An In atom (bonded to 5 O at 2.03 to 2.17 Å) in a-InGaZnO<sub>4</sub> at a low density of 5.53 g/cm³ (undefected host, quenched structure no. 4) was studied in LAK on r2SCAN geometries (remark: such values missed their lab check, which had only other elements; a learned potential made the glass; the sign means little, as η is near 1), where its ¹¹⁵In NQCC (C_Q) equals 207 MHz.